transition-state theory on HSE06-D3(BJ)//r2SCAN+rVV10 gives the reaction HfCp(NMe2)3 → Hf(C5H5)(NMe2)2* + NMe2* (HfCp(NMe2)3 = (cyclopentadienyl)tris(dimethylamido)hafnium) on bare a-HfO₂ (1.19 nm² cell, gas at 10 Pa) (remark: r2SCAN+rVV10 missed its lab check on sticking probabilities; crowded by its periodic images; one patch of a glass that a learned potential made) a log10 of the net rate per site in s⁻¹, ignoring competing reactions (150 °C) of 4.1, a log10 of the net rate per site in s⁻¹, ignoring competing reactions (250 °C) of 4.1, a log10 of the net rate per site in s⁻¹, ignoring competing reactions (350 °C) of 4.0 and a log10 of the net rate per site in s⁻¹, ignoring competing reactions (450 °C) of 4.0. transition-state theory on rev-vdW-DF2//r2SCAN+rVV10 predicts that the reaction [C3H2N2]H* + MoCl5 → [C3H2N2]MoCl4* + HCl at a full inhibitor layer of imidazole (bound by imidazole → C3H3N2* + ½ H2; 6.1 per nm²) on bare W(110) (1.48 nm² cell, gas at 10 Pa) (remark: not checked against measurements; each molecule is taken to wait as the bound ion; from a constrained structure, not a true saddle; the adsorbed precursor is ionized, so this holds only at about one per cell; with estimated vibrations) has a log10 of the net rate per site in s⁻¹, ignoring competing reactions (250 °C) of -10.7, a log10 of the net rate per site in s⁻¹, ignoring competing reactions (400 °C) of -5.8 and a log10 of the net rate per site in s⁻¹, ignoring competing reactions (550 °C) of -2.7. transition-state theory on rev-vdW-DF2//r2SCAN+rVV10 predicts that the reaction [C9H15N2]* + Ru(tmm)(CO)3 → [C9H15N2]Ru(tmm)(CO)2* + CO (Ru(tmm)(CO)3 = tricarbonyl(trimethylenemethane)ruthenium) at a full inhibitor layer of 1,3-diisopropylimidazol-2-ylidene (bound by IiPr → C9H15N2* + ½ H2; 1.7 per nm²), less one molecule per cell, on clean TiN(100) (1.78 nm² cell, gas at 10 Pa) (remark: not checked against measurements; a lower path may exist; an upper limit; from a constrained structure, not a true saddle; other bonds change too; the final products' energy is unknown; the true top may be higher; with estimated vibrations) has a log10 of the net rate per site in s⁻¹, ignoring competing reactions (150 °C) of -25.9, a log10 of the net rate per site in s⁻¹, ignoring competing reactions (250 °C) of -21.5 and a log10 of the net rate per site in s⁻¹, ignoring competing reactions (350 °C) of -18.4. transition-state theory on optB88-vdW//r2SCAN+rVV10 predicts that the reaction MoOCl4 → MoOCl3* + Cl* (opening one of the surface's Si-O bonds) on α-cristobalite SiO2(101) with 4.9 Cl per nm² (1.63 nm² cell, gas at 10 Pa) (remark: r2SCAN+rVV10 missed its lab check on sticking probabilities; a lower path may exist; the product can fall back, so it assumes a further step that takes 1 s; with estimated vibrations) has a log10 of the net rate per site in s⁻¹, ignoring competing reactions (150 °C) of -36.0, a log10 of the net rate per site in s⁻¹, ignoring competing reactions (250 °C) of -29.4, a log10 of the net rate per site in s⁻¹, ignoring competing reactions (350 °C) of -25.6 and a log10 of the net rate per site in s⁻¹, ignoring competing reactions (450 °C) of -23.8. transition-state theory on rev-vdW-DF2//r2SCAN+rVV10 gives the reaction TiBr4 → TiBr3* + Br* at a full inhibitor layer of aniline (bound by aniline → C6H6N* + ½ H2; 5.4 per nm²) on bare Cu(111) (1.48 nm² cell, gas at 10 Pa) (remark: not checked against measurements; a surface atom is drawn up, over an unknown barrier; from a constrained structure, not a true saddle; includes a rearrangement of the surface; the inhibitors move aside, over an unknown barrier; the product can fall back, so it assumes a further step that takes 1 s; the top may be a constrained point on the way into the layer; the top of the way in, as none of the reaction's own was located; with estimated vibrations) a log10 of the net rate per site in s⁻¹, ignoring competing reactions (250 °C) of -26.3, a log10 of the net rate per site in s⁻¹, ignoring competing reactions (400 °C) of -20.4 and a log10 of the net rate per site in s⁻¹, ignoring competing reactions (550 °C) of -16.7.